Computed values

Compound & System & Method & Remark & Result \\
\hline
α-cristobalite-phase SiO$_{2}$(101) with 4.9 surface Si-H species per nm² & surface O atom (bonded to Si, and to O of the adsorbate; 1.3 Å below the adsorbate-free surface's top heavy atom) beside adsorbed atomic O, adsorbed at an areal density of 0.61/nm² & r²SCAN ΔSCF on r²SCAN+rVV10 geometries & its lab check passed, but had no case like this; at best metastable, as a reacted form is lower; a bond of the surface opens; less sure, as electrons probably drifted into a level that the hole pulls down & binding energy E$_{b}$ of the oxygen 1s level with respect to the vacuum level of the surface without adsorbates (calibrated to one measured line) 538.85 eV; O 1s BE shift from the substrate signal 1.12 eV; O 1s final-state shift vs. the substrate line -0.40 eV \\
bare monoclinic HfO2(001) & surface O atom (bonded to 2 Hf, and to B of the adsorbate; level with the adsorbate-free surface's top heavy atom) beside intact adsorbed BCl3, coverage 0.95 per nm² & HSE06 ΔSCF on r²SCAN+rVV10 geometries & its lab check passed, but had no case like this; the surface is metastable, as it has a lower form; at best metastable, as a reacted form is lower; a bond of the surface opens & binding energy E$_{b}$ of the oxygen 1s level with respect to the vacuum level of the surface without adsorbates (calibrated to one measured line) 537.23 eV; O 1s BE shift from the substrate signal 1.19 eV \\